Calculated properties

GGA-PBEsol run on Zr3Rh2NiGa3 (space group P-62m) (remark: without LO-TO splitting) finished: highest optical phonon frequency at Γ = 242 cm-1
r²SCAN run on LaNi4Cu (space group F-43m), Cd substituting for Cu, 1 in 4 finished: energy of substitution = -0.68 eV
GGA-PBEsol run on CaCo2N2 (space group I4/mcm, No. 140) finished: maximum zone-centre vibrational frequency of the computational cell = 1004 cm-1
r²SCAN run on V3Zn3Al (space group P63/m, No. 176), (0001) face, 6.5 Å slab finished: work function φ = 4.48 eV
HISS run on Y4ZnGa3 (space group Imm2) finished: density of states within about 0.2 eV of the Fermi energy = 0.532 states/eV per atom
HSE run on MgHg2Te3 (space group Cc, No. 9), (010) face, 13.7 Å slab finished: ⟨d_NN⟩ = 2.776 Å, vertical distance between the film's topmost and bottommost nuclei = 12.04 Å, closest atom–atom distance = 2.739 Å
TM run on AuInSn (space group F-43m) (remark: doubtful) finished: density of states within about 0.4 eV of the Fermi energy = 0.333 states/eV per atom
GGA-PBEsol run on La2AuGa7 (space group P-4m2, No. 115), neutral La self-interstitial, 30-atom simulation cell, with respect to the elemental phases (remark: doubtful: the cell, or its vacuum, may be too small for this result) finished: E_f = 3.19 eV